Formula & Space group & Case & Functional & Result \\
\hline
ordered Ge$_{0.25}$Si$_{0.75}$O$_2$ & Immm, No. 71 & +2.25% biaxial strain parallel to (001) & DFT (PBE) & calculated minimum direct band gap 3.389 eV \\
TiCr$_4$Re$_{24}$ intermetallic & I-43m, No. 217 & - & DFT (PBE) & net magnetization 0.32 Bohr magnetons per atom \\
TaMoS$_2$Se$_2$ & P3m1, No. 156 & -4.5% biaxial strain parallel to (0001) & PBE+D3(BJ) & strain perpendicular to the (0001) plane 1.387 % \\
IrMn intermetallic & C2/m, No. 12 & +1.5% biaxial (001) strain at constant perpendicular cell length & DFT (PBEsol) & net magnetization 0.00 Bohr magnetons per atom \\